H-covered Si(001)-2×1, reaction GeH3(g) + H* → GeH4(g) (abstraction by a radical) at a surface Si atom, 2.36 nm² cell / HSE06-D3(BJ)//r2SCAN+rVV10 with a CCSD(T) cluster correction (remark: r2SCAN+rVV10 missed its lab check on barriers; a barrierless path may exist) / activation barrier (from the adsorbed state): 0.23 eV / transition-state energy (relative to the separated reactants): -0.07 eV / reverse barrier (from the adsorbed products): 0.38 eV / overall barrier (largest rise from any state to a later one, desorption included): 0.23 eV
bare TiN(100), reaction TiI4 → TiI3* + I*, 1.16 nm² cell / rev-vdW-DF2//r2SCAN+rVV10 (remark: r2SCAN+rVV10 missed its lab check on barriers) / activation barrier (from the adsorbed state): 0.74 eV / transition-state energy (relative to the separated reactants): -3.10 eV
β-Si3N4(0001) slab capped with 6.0 NH2/nm² and 6.0 NH/nm², etch step (*N)2(*NH)SiF + H2O(g) → (*N)2SiF(OH)···*NH2 (H2O adding across the Si-N back bond (to *NH); biaxially strained by -2%), 1.44 nm² cell / r2SCAN+rVV10 (remark: this method missed its lab check on barriers) / activation barrier (from the adsorbed state): 1.75 eV / transition-state energy (relative to the separated reactants): 1.30 eV / reverse barrier: 0.70 eV
hydroxylated α-quartz SiO2(0001) (9.7 geminal silanols/nm²), etch step (*O)Si(OH)3 + H2O(g) → *OH + Si(OH)4(g) (H2O breaking the last Si-O back bond, with a neighbouring group of the surface as the proton's relay; once the site has reacted with 1 H2O), 1.44 nm² cell / r2SCAN+rVV10 (remark: this method missed its lab check on barriers; a higher saddle may lie on the way) / activation barrier (from the adsorbed state): 1.70 eV / transition-state energy (relative to the separated reactants): 1.02 eV / reverse barrier (from the adsorbed products): 1.26 eV
amorphous Al2O3 with 7.2 OH per nm², reaction OH* + BuNH2 → C4H10N* + H2O (BuNH2 = butylamine), 1.11 nm² cell / ωB97M-V//r2SCAN+rVV10 (remark: r2SCAN+rVV10 missed its lab check on barriers; one patch of a glass that a learned potential made; the slab has a lower form) / activation barrier (from the adsorbed state): 1.80 eV / transition-state energy (relative to the separated reactants): 0.06 eV
hydroxylated m-ZrO2(-111), bridging OH coverage 4.5 nm⁻², reaction O-H* + Mo(PhEt)2 → O-Mo(PhEt)(PhEt·H)* (Mo(PhEt)2 = bis(ethylbenzene)molybdenum), 1.33 nm² cell / r2SCAN+rVV10 (remark: this method missed its lab check on barriers; a lower path may exist) / activation barrier (from the adsorbed state): 1.44 eV / transition-state energy (relative to the separated reactants): 0.25 eV
amorphous HfO2 surface with 6.7 OH groups per nm² following the reaction MoCl5 → MoCl4* + Cl*, reaction MoCl4* + H2 → MoHCl3* + HCl, 1.19 nm² cell / optB88-vdW//r2SCAN+rVV10 (remark: not checked against measurements; one patch of a glass that a learned potential made) / activation barrier (from the adsorbed state): 1.15 eV / transition-state energy (relative to the separated reactants): 1.10 eV / reaction energy (from the separated reactants to the adsorbed products): 0.92 eV / reaction energy (from the separated reactants to the separated products): 1.42 eV / reaction energy (from the separated reactants to the separated products, with the surface annealed): 1.22 eV / desorption energy of the gaseous product: 0.50 eV
H-Ge(100) surface (2×1, 1 H on each dimer atom), etch step (*Ge)2(*GeH)GeH + CF2(g) → (*Ge)(*GeH)GeH-CF2-*Ge (CF2 inserting into the Ge-Ge back bond), 1.28 nm² cell / rev-vdW-DF2//r2SCAN+rVV10 (remark: r2SCAN+rVV10 missed its lab check on barriers) / activation barrier (from the adsorbed state): 0.35 eV / transition-state energy (relative to the separated reactants): 0.17 eV / reverse barrier: 1.52 eV / overall barrier (largest rise from any state to a later one): 0.35 eV